DFT results

- Zr3WIn2C2 (space group P3m1): r2SCAN+SOC density of electronic states g(E) within roughly 0.2 eV on either side of the Fermi level 0.372 states/eV per atom
- Cs2LiGaCl6 (space group Fm-3m), under 1 GPa: hybrid DFT (HSE06) atomic volume 26 Å3/atom
- Y3ScO6 (space group R-3), +2% uniaxial strain along [11-20]: DFT (PBEsol) static k value 14
- InLaPt2Al2 (space group P-3m1): DFT (r2SCAN) density of electronic states g(E) within roughly 0.2 eV on either side of the Fermi level 0.468 states/eV per atom